First-principles data

| Crystal | Symmetry | Method | Polycrystalline transverse sound velocity [km s⁻¹] | Elastic Debye temperature θ_D [K] |
|---|---|---|---|---|
| RbKW2O6 | Fm-3m | PBEsol | 4.096 | 587.8 |
| MgTiSnO5 | Cmc21 | rigid-ion Morse (force field) | 4.028 | 580.1 |
| TaNbP2O10 | P4mm | WC | 3.764 | 547.7 |
| Ta5Sb2As2 | C2/m | PET-OMAD-S (machine-learned potential) | 2.359 | 291.7 |
| BaGa4Sn | P3m1 | SevenNet-0 (machine-learned potential) | 0.923 | 106.9 |
| YSc2Sb3 | Immm | MACE-MPA-0 (machine-learned potential) | 2.620 | 288.4 |
| Pd4Si3Ge | Pm | PET-MAD-S 1.6 (machine-learned potential) | 2.745 | 369.8 |
| Zr5ScVTe2 | Amm2 | PET-MAD-S 1.6 (machine-learned potential) | 2.588 | 308.5 |
| Mg2SnSiO6 | R3 | PBE | 4.383 | 666.7 |
| AlIn2GaN4 | P-42m | r²SCAN+D3(BJ) | 3.640 | 514.8 |
| In4GaAlP6 | Cm | PET-OMAD-S (machine-learned potential) | 2.803 | 324.6 |
| Ti6BGaSi | P-6 | PET-OMAD-S (machine-learned potential) | 4.139 | 559.1 |
| CoCu3 | Pm-3m | MACE-MPA-0 (machine-learned potential) | 2.529 | 371.4 |
| KRb2Au3Sb2 | R-3m | LDA | 1.256 | 136.8 |
| InAlPSb | Pm | PBE | 2.556 | 278.9 |
| Cd12S9Te2Se | P31m | Stillinger-Weber (force field) | 2.607 | 289.1 |
| CsKSe3 | Cmc21 | PET-MAD-S 1.6 (machine-learned potential) | 1.523 | 154.0 |
| Ba3Mg2ZnB3O9F3 | R3 | SevenNet-l3i5 (machine-learned potential) | 2.664 | 368.2 |
| Cd2AlIn3O8 | R-3m | MACE-MPA-0 (machine-learned potential) | 2.785 | 390.9 |
| Zn3CdTe2Se2 | Cmm2 | Stillinger-Weber (force field) | 2.262 | 251.5 |
| HfZr3Si4Se4 | I4mm | PET-OMAD-S+D3(BJ) (machine-learned potential) | 3.439 | 439.2 |
| Li2H4O2BrCl | P21/m | PBEsol | 2.598 | 381.0 |
| SrPbHf2Si6O18 | P312 | SevenNet-0 (machine-learned potential) | 3.152 | 434.5 |
| CdHg2ZnS4 | Amm2 | PBEsol | 1.764 | 206.1 |